Simulation summary

Formula & Symmetry & Functional & Result \\
\hline
Ag2ZnIn2S5 & C2221 & DD-RSH-CAM with spin-orbit coupling & computed E_g 2.2 eV \\
beta-SrCN2 & R-3m & r²SCAN+rVV10 & magnetic moment 0.0 μB per atom \\